With ωB97M-V//ωB97X-D3(BJ), we obtain for the gas-phase dissociation tBuF → CH3CF(CH2)CH3 + H (parent molecule: tert-butyl fluoride) (remark: not checked against measurements) a ΔE_diss(0 K) of 4.38 eV.
Calculations on the gas-phase dissociation Ge(O)Me2 → Ge(O)Me + CH3 with r2SCAN-D4//ωB97X-D3(BJ) (remark: not checked against measurements) yield a ΔE_diss(0 K) of 2.58 eV.
With B2GP-PLYP-D3(BJ)//ωB97X-D3(BJ), we obtain for the reaction Si(SiH3)Cl(g) → SiCl(g) + SiH3(g) (remark: not checked against measurements) a ΔE_diss(0 K) of 2.38 eV.
Calculations on the gas-phase dissociation LiF → Li + F with ωB97M-V//ωB97X-D3(BJ) (remark: not checked against measurements) yield a ΔE_diss(0 K) of 5.88 eV.
With B2GP-PLYP-D3(BJ)//ωB97X-D3(BJ), we obtain for F atom loss from gaseous MoFCl2 to form MoCl2 (remark: not checked against measurements) a ΔE_diss(0 K) of 5.22 eV.
With ωB97M-V//ωB97X-D3(BJ), we obtain for F atom loss from gaseous OsO2F to form OsO2 (remark: not checked against measurements) a ΔE_diss(0 K) of 5.02 eV.
With r2SCAN-D4//ωB97X-D3(BJ), we obtain for the gas-phase dissociation Nb(O)Me3 → Nb(O)Me2 + CH3 (remark: not checked against measurements) a ΔE_diss(0 K) of 2.95 eV.
With CCSD(T)//ωB97X-D3(BJ), we obtain for the gas-phase dissociation Hf(NMe2)(OMe) → Hf(NMe2) + OCH3 (remark: not checked against measurements) a ΔE_diss(0 K) of 5.28 eV.
With PBE0-D3(BJ)//ωB97X-D3(BJ), we obtain for the gas-phase dissociation TaHCl2 → TaHCl + Cl (remark: not checked against measurements; a ground state's spin is unsure) a ΔE_diss(0 K) of 5.23 eV.
With B2GP-PLYP-D3(BJ)//ωB97X-D3(BJ), we obtain for the reaction B(SiH3)2(g) → B(SiH3)(g) + SiH3(g) (remark: not checked against measurements; a structure keeps a stray imaginary mode) a ΔE_diss(0 K) of 3.37 eV.
With B2GP-PLYP-D3(BJ)//ωB97X-D3(BJ), we obtain for the gas-phase dissociation GeHEt3 → GeHEt2 + C2H5 (remark: not checked against measurements) a ΔE_diss(0 K) of 3.21 eV.
Calculations on H atom loss from gaseous SnH3I to form SnH2I with PBE0-D3(BJ)//ωB97X-D3(BJ) (remark: not checked against measurements) yield a ΔE_diss(0 K) of 2.96 eV.
Calculations on O atom loss from gaseous CF3NO to form CF3N (parent molecule: trifluoronitrosomethane) with r2SCAN-D4//ωB97X-D3(BJ) (remark: not checked against measurements) yield a ΔE_diss(0 K) of 4.85 eV.
Calculations on O atom loss from gaseous RuOF4 to form RuF4 with B2GP-PLYP-D3(BJ)//ωB97X-D3(BJ) (remark: not checked against measurements) yield a ΔE_diss(0 K) of 3.94 eV.
Calculations on the gas-phase dissociation BHEt2 → BEt2 + H with CCSD(T)//ωB97X-D3(BJ) (remark: not checked against measurements) yield a ΔE_diss(0 K) of 4.41 eV.
Calculations on the gas-phase dissociation FeCp(CO)2 → FeCp(CO) + CO with r2SCAN-D4//ωB97X-D3(BJ) (remark: not checked against measurements) yield a ΔE_diss(0 K) of 1.97 eV.
With r2SCAN-D4//ωB97X-D3(BJ), we obtain for the reaction ZrCl2(NH2)2(g) → ZrCl2(NH2)(g) + NH2(g) (remark: not checked against measurements) a ΔE_diss(0 K) of 4.07 eV.
Calculations on the gas-phase dissociation OtBu → Me2CO + CH3 (parent molecule: tert-butoxyl radical) with ωB97M-V//ωB97X-D3(BJ) (remark: not checked against measurements) yield a ΔE_diss(0 K) of 0.11 eV.
With r2SCAN-D4//ωB97X-D3(BJ), we obtain for the gas-phase dissociation InEt2 → InEt + C2H5 (remark: not checked against measurements) a ΔE_diss(0 K) of 0.89 eV.
With CCSD(T)//ωB97X-D3(BJ), we obtain for the gas-phase dissociation ReMe4 → ReMe3 + CH3 (remark: not checked against measurements) a ΔE_diss(0 K) of 2.65 eV.
With ωB97M-V//ωB97X-D3(BJ), we obtain for the gas-phase dissociation HfCl2(OiPr) → HfCl2 + OiPr (remark: not checked against measurements) a ΔE_diss(0 K) of 5.19 eV.
With ωB97M-V//ωB97X-D3(BJ), we obtain for the reaction Ga(CF3)2(g) → Ga(CF3)(g) + CF3(g) (remark: not checked against measurements) a ΔE_diss(0 K) of 1.13 eV.
With CCSD(T)//ωB97X-D3(BJ), we obtain for the gas-phase dissociation MnH(CO) → Mn(CO) + H (remark: not checked against measurements; spin-contaminated; a ligand is only loosely held, with no true bond) a ΔE_diss(0 K) of 2.04 eV.
Calculations on F atom loss from gaseous FeOF to form FeO with B2GP-PLYP-D3(BJ)//ωB97X-D3(BJ) (remark: not checked against measurements; the double hybrid and the other functionals disagree; a ground state's spin is unsure) yield a ΔE_diss(0 K) of 5.65 eV.